DFT results

Task: estimate the r²SCAN result for AgZn3Al4 (space group C2/m).
Answer: Re ε_r at 633 nm wavelength -41 and imaginary permittivity ε″ at 633 nm 30

Task: estimate the r²SCAN+U result for Tl3Zn2CrF9 (space group C2/m).
Answer: minimum Zn–F interatomic distance 1.99 Å, minimum Cr–F interatomic distance 2.01 Å and minimum Tl–F interatomic distance 2.82 Å

Q: What does r²SCAN+rVV10 give for Ba2Pd4Bi3Sb (space group P-4m2)?
A: The density of states at the Fermi level with spin-orbit coupling is 0.50 per eV per atom.

Task: estimate the r²SCAN+rVV10 result for C20H14F4N4O2 (space group P-1).
Answer: C 2p electron count per atom (filled states) 2.6, centre of gravity of the occupied C 2p states with respect to the top of the valence band -4.98 eV, H 1s electron count per atom (filled states) 0.7, centre of gravity of the occupied H 1s states with respect to the top of the valence band -5.60 eV, O 2p electron count per atom (filled states) 4.7 and centre of gravity of the occupied O 2p states with respect to the top of the valence band -2.41 eV